Computed values

[DFT-r2SCAN] Ir3Ga5 (P-4n2): bulk modulus = 182 GPa
[DFT-r2SCAN] Fe3Ni2N (P4132): bulk modulus = 214 GPa
[DFT-r2SCAN] HoFe4P2 (P42/mnm): bulk modulus = 146 GPa
[DFT-r2SCAN] VRh18Zn10B8 (P4/mbm): bulk modulus = 219 GPa